At the PBEsol+DMFT level, the (100) face of cobalt ditelluride (CoTe₂) (C2/m) (slab thickness = 9.6 Å) shows a largest lasting moment of a d shell in the paramagnet of 0.361 μB, a largest instantaneous moment of a d shell of 1.407 μB and a mass enhancement of the quasiparticles of 1.552.
According to PBEsol+DMFT, the RuPt₂Al₄(0001) surface (R3̄m) (slab thickness = 13.7 Å) has a largest lasting moment of a d shell in the paramagnet of 0.057 μB, a largest instantaneous moment of a d shell of 1.355 μB and a mass enhancement of the quasiparticles of 1.042.
According to PBEsol+DMFT, a nanosheet of TiVSn₂S₈ (P2/m) (2L) has a largest lasting moment of a d shell in the paramagnet of 0.862 μB, a largest instantaneous moment of a d shell of 1.867 μB and a mass enhancement of the quasiparticles of 1.687.
According to PBEsol+DMFT, a (110) surface slab of W₂IrRh (with a thickness of about 8 Å) has a largest lasting moment of a d shell in the paramagnet of 0.080 μB, a largest instantaneous moment of a d shell of 1.263 μB and a mass enhancement of the quasiparticles of 1.029.
According to PBEsol+DMFT, a Hf dopant on a vanadium site in D022 VPt₃ (I4/mmm) (1 out of 9) has a largest lasting moment of a d shell in the paramagnet of 0.642 μB and a largest instantaneous moment of a d shell of 1.971 μB.
According to PBEsol+DMFT, a Fe dopant on an Al site (next to 4 Al and 8 Ni) in Ni₅Al₃ (Cmmm) (1 out of 12) has a largest lasting moment of a d shell in the paramagnet of 2.387 μB and a largest instantaneous moment of a d shell of 2.627 μB.
According to PBEsol+DMFT, Y substituting for In (6-fold site) in Ni2In3 (P-3m1) (16.7% Y) has a largest lasting moment of a d shell in the paramagnet of 0.045 μB and a largest instantaneous moment of a d shell of 0.971 μB.
At the PBEsol+DMFT level, Hf₂VS₄Te₂ (C2/m) shows a largest lasting moment of a d shell in the paramagnet of 1.837 μB, a largest instantaneous moment of a d shell of 2.326 μB and a mass enhancement of the quasiparticles of 2.947.
According to PBEsol+DMFT, the Fe₄Ni₅(100) surface (I4/mmm) (slab thickness = 7.5 Å) has a largest lasting moment of a d shell in the paramagnet of 2.746 μB and a largest instantaneous moment of a d shell of 2.897 μB.
According to PBEsol+DMFT, a neutral Cu vacancy defect in ScCu₂O₄ (I4₁/a) (28 atoms per supercell) has a largest lasting moment of a d shell in the paramagnet of 0.353 μB and a largest instantaneous moment of a d shell of 0.848 μB.
According to PBEsol+DMFT, a (100) surface slab of manganese aluminum (MnAl) (slab thickness of about 8 Å, indexed in the ordered cell, Al atoms nearest the surface replaced with Ga) has a largest lasting moment of a d shell in the paramagnet of 2.946 μB and a largest instantaneous moment of a d shell of 3.248 μB.
At the PBEsol+DMFT level, pyrite-type ruthenium dioxide shows a largest lasting moment of a d shell in the paramagnet of 0.520 μB and a largest instantaneous moment of a d shell of 1.674 μB.
At the PBEsol+DMFT level, Mn substituting for Cu in Cu3TaS3Te (R3m) (1 in 12) shows a largest lasting moment of a d shell in the paramagnet of 3.914 μB and a largest instantaneous moment of a d shell of 3.997 μB.
According to PBEsol+DMFT, a Bi dopant on a Ge site in La₃PdGa₃Ge₂ (P6̄2m) (25% Bi substitution) has a largest lasting moment of a d shell in the paramagnet of 0.021 μB and a largest instantaneous moment of a d shell of 0.780 μB.
According to PBEsol+DMFT, Mn₂FePtNi₄ (P1̄) has a largest lasting moment of a d shell in the paramagnet of 3.238 μB and a largest instantaneous moment of a d shell of 3.476 μB.
According to PBEsol+DMFT, FePd₂Pt₂ (Cm) has a largest lasting moment of a d shell in the paramagnet of 2.911 μB and a largest instantaneous moment of a d shell of 3.043 μB.